DFT results

- ordered Sc₀.₇₅Ga₀.₂₅N in P6̄m2: DFT-LDA calculated bandgap energy 1.22 eV
- Hf₂NbCN₂ in P3̄m1: DFT (r2SCAN) calculated bandgap energy 0.00 eV